DFT results

When Ta3CSb (Cmcm) is calculated with r²SCAN, the PDOS(E_F) of tantalum 5d orbitals per eV per atom of Ta is 0.58, the PDOS(E_F) of carbon 2p orbitals per eV per atom of C is 0.079, the PDOS(E_F) of antimony 5s orbitals per eV per atom of Sb is 0.024 and the PDOS(E_F) of antimony 5p orbitals per eV per atom of Sb is 0.094.